DFT results

Ag$_{2}$FeSnSe$_{4}$ in I$\bar{4}$, No. 82 by r2SCAN meta-GGA -> calculated smallest direct gap 0.25 eV
Mn5Si3-type Zr5Si3 in P63/mcm by DFT (PBEsol) -> heat of formation -0.89 eV per atom; vs lab value: formation enthalpy = -613 kJ/mol, or -0.794 eV/atom
YSc$_{2}$SbTe$_{3}$(0 0 1) surface in P2$_{1}$/m, No. 11 by r2SCAN meta-GGA (remark: on (001), O next to Sc and Y, H to Te) -> E$_{ads}$(dissociated H$_{2}$O, adjacent fragments, r2SCAN) -1.14 eV
ErFe6Al6 in Immm by r2SCAN meta-GGA (remark: 4f moments left out; the magnetic order is undecided) -> maximum local magnetic moment 2.31 μ_B, magnetisation μ$_{0M}$ 0.77 T, absolute spin polarisation at the Fermi level 1 %, energy gain of the FM state over the most stable alternative spin configuration 3 meV per magnetic atom
NiV2O6 in P-1, element: Ni by PBEsol+U+V -> average linear-response Hubbard U 8.84 eV, mean linear-response V (metal–ligand) 1.24 eV, d character of the VBM (PBEsol+U+V) 9 %
HfMn$_{6}$Ge$_{6}$ in P6/mmm, No. 191 by r2SCAN meta-GGA -> elastic shear modulus 103 GPa, Young's modulus E 251 GPa
Bi$_{4}$As$_{3}$S(2 0 $\bar{1}$) surface in Pm, No. 6 by r2SCAN+rVV10 -> E$_{surf}$ 0.47 J/m²
GeAsSe in Pnna, interstitial Na by the study of a defect in DD-RSH-CAM (with r2SCAN+rVV10's lattice and size correction) -> depth of the defect donor level below the conduction band edge (DD-RSH-CAM functional) 0.27 eV, acceptor charge transition level (CTL) of the defect above E$_{V}$ in DD-RSH-CAM 2.29 eV, DD-RSH-CAM energy separation between the deepest defect level and the nearer of the VBM and CBM 0.27 eV
Sr6YGa(BO3)6 in R-3, neutral O vacancy by r2SCANh -> change in net spin moment caused by a single vacancy 0.00 μ_B
ordered GeTe$_{0.5}$S$_{0.5}$ in P2$_{1}$/m, No. 11 by r2SCAN meta-GGA -> calculated energy band gap 0.59 eV
Ca$_{2}$ScGaO$_{5}$ in Ima2, No. 46 by r2SCAN meta-GGA -> high-frequency dielectric constant ε$_{∞}$ (r2SCAN) 3.67
C$_{2}$N$_{2}$ in Pa$\bar{3}$, No. 205 by HSE06 hybrid DFT -> calculated energy band gap 6.37 eV
Co6AlGe in P4/mmm, interstitial H by r2SCAN meta-GGA -> E$_{bind}$ (single H interstitial) -0.79 eV, lattice volume expansion due to a single hydrogen interstitial 3.0 Å3, change in total magnetization of the cell upon insertion of one H atom -0.18 μ_B
Sr$_{24}$Sb$_{7}$(BO$_{3}$)$_{8}$As in P$\bar{3}$m1, No. 164 by r2SCANh -> calculated energy band gap 3.07 eV
PbNi2InO6 in R3 by r2SCAN meta-GGA -> average volume per atom 11.1 Å³/atom
YB4 in P4/mbm by r2SCAN, quasi-harmonic to first order -> average linear CTE at 300 K (r2SCAN) 5.5 ppm/K, linear thermal expansivity α averaged from 300 K to 1000 K using the r2SCAN meta-GGA 7.6 ppm/K, r2SCAN Grüneisen parameter γ at 300 K 1.25, r2SCAN thermal pressure coefficient at 300 K 2.93 MPa/K; vs lab value: linear thermal expansion coefficient = 7.68 10⁻⁶/K (293 to 1273 K)